r2SCAN meta-GGA gives the (001) NiZnAl4 surface [No. 125] (spin-restricted) a surface energy of 1.25 J/m2.